With DFT (PBE), we obtain for Ba2ZrTiO6 in Fm-3m, cubic (at 5 GPa) a volume of 14 Å³/atom.